Formula  Space group  Method  Result
BeMg2ZnS4  P-42m  r2SCAN  reciprocal of the direction-averaged inverse hole effective mass 0.649 m0; ω_max(Γ) of the simulation cell 475.3 cm⁻¹; BeZn3S4–BeMg3S4 mixing energy (P-43m endmembers as reference) 8.238 meV/atom
rhombohedral Mg3CdPd6Si2  R3m  PET-MAD-S 1.6 (machine-learned potential)  B_0 113 GPa